formula & symmetry & functional & isotropic aggregate V$_P$ [km s⁻¹] & polycrystalline transverse sound velocity [km s⁻¹] & Debye temperature from elastic constants [K] \\
\hline
Ag$_3$Hg & Pm$\bar{3}$m, cubic & CHGNet 0.3.0 (machine-learned potential) & 2.619 & 0.933 & 118.1 \\